Calculated properties

compound & symmetry & case & functional & remark & smallest-magnitude principal value of the ¹⁷⁷Hf hyperfine tensor [MHz] & ¹⁷⁷Hf A-tensor eigenvalue of intermediate magnitude [MHz] & largest-magnitude principal value of the ¹⁷⁷Hf hyperfine tensor [MHz] \\
\hline
HfO2 & Pca21 & Al on Hf's site, charge 0, spin 1/2, about C1 symmetry, nucleus: Hf with 7 O at 2.01 to 2.36 Å, 2.36 Å from the atom with the most spin & DFT-HSE06 & a lower, rearranged state exists; the electron may be partly the host's own; the isotropic part lacks core polarization & -9.45 & -9.69 & -9.89 \\
ordered Hf$_{0.5}$Zr$_{0.5}$O$_{2}$ & Pc & nitrogen-on-oxygen substitution, polar orthorhombic phase, Hf and Zr in alternate (001) planes, charge 0, spin 1/2, on the O site with 2 Hf and 1 Zr at a mean 2.11 Å, about C1 symmetry, nucleus: Hf with 1 N at 2.10 Å and 6 O at 2.11 to 2.24 Å, 2.1 Å from the atom with the most spin & DFT-HSE06 & this charge is never the stable one; the isotropic part lacks core polarization & -24.9 & -26.4 & -27.3 \\